Calculated properties

trigonal Hg2Sb2Zn in P3m1, No. 156 (under biaxial strain of +0.5% in the (0001) plane) was studied in DFT (LDA), where its density of electronic states g(E) within roughly 0.2 eV on either side of the Fermi level equals 0.438 states/eV per atom.

monoclinic As2GeMg2P2Si in C2, No. 5 (C2-type order, 50% pairs of dissimilar atoms) was studied in MS1 (remark: doubtful: it includes the strain energy of another functional's geometry), where its configurational energy relative to the ordered C2 structure containing 67% unlike pairs equals 0.942 meV per atom.

trigonal IrMoO6Ru in P3m1, No. 156 (under biaxial strain of -2.4% in the (0001) plane) was studied in PET-OMat-S (machine-learned potential), where its volume equals 10 Å³ per atom.

Within vdW-DF3-opt2, tetragonal NNbO2Sr in P4mm, No. 99 is found to have a relative energy E_rel (reference: Ima2 structure) of 33.65 meV per atom.